Calculated properties

crystal	space group	functional	remark	formation energy [eV/atom]	measured
La2Se3	Pnma	hybrid DFT (HSE06)	-	-2.3	La2Se3 (I-43d): formation enthalpy -933.5 kJ/mol
CaCuO2	P4/mmm	DFT (r2SCAN)	-	-2.0	-
hexagonal Ta2GaB	P63/mmc	hybrid DFT (HSE06)	-	-0.6	-
trigonal Zr4CSb2P	P-3m1	hybrid DFT (HSE06)	-	-1.1	-
trigonal ordered Mg2Sn0.5Ge0.5O4	P3m1	MACE-MPA-0 (machine-learned potential)	-	-2.3	-
hexagonal Al5Si	P-62m	AM05	-	0.1	-
tetragonal HfZrAuZn	P4mm	hybrid DFT (HSE06)	doubtful: it includes the strain energy of another functional's geometry	-0.3	-
orthorhombic TiPtSi	Pnma	DFT (LDA)	-	-1.1	-
AgSr2Br5	C2/c	DFT-PBEsol	-	-1.8	-
tetragonal Ti3Zn2Si	P4/mmm	DFT-PBEsol	-	-0.4	-
tetragonal BaSiN2	I-42d	RPA@r2SCAN	-	-1.2	-
trigonal In3Ga3Sb5As	P3m1	DFT-PBEsol	-	-0.1	-
monoclinic MgPb2I6	C2/m	r2SCAN+D3(BJ)	-	-1.1	-
rhombohedral ordered ZnSe0.75Te0.25	R3m	DFT (r2SCAN)	-	-0.8	-
rhombohedral SrCaPBr	R3m	PET-MAD-S 1.6+D3(BJ) (machine-learned potential)	-	-1.9	-
orthorhombic Ag5Zn	Pmmm	DFT (LDA)	-	0.0	-
tetragonal CdCuTeF	P4/nmm	PBEsol+D3(BJ)	-	-0.8	-
tetragonal MgAgCu2	I-4m2	hybrid DFT (HSE06)	doubtful: it includes the strain energy of another functional's geometry	-0.1	-
monoclinic Sc2SeS2	Pm	DFT (LDA)	doubtful: it includes the strain energy of another functional's geometry	-1.9	-
rhombohedral Cr3N2	R-3m	RPA@PBEsol	doubtful: it includes the strain energy of another functional's geometry	-0.3	-
tetragonal YCuP2	I-4m2	r2SCAN+rVV10	-	-0.9	-
tetragonal ordered Hf0.5Ti1.5Pd	P4mm	PET-OMat-S (machine-learned potential)	-	-0.5	-
monoclinic ordered Cd0.25Hg0.5Zn0.25Te0.75S0.25	Pm	DFT (r2SCAN)	-	-0.4	-
Sr2OS	R-3m	RPA@r2SCAN	-	-2.7	-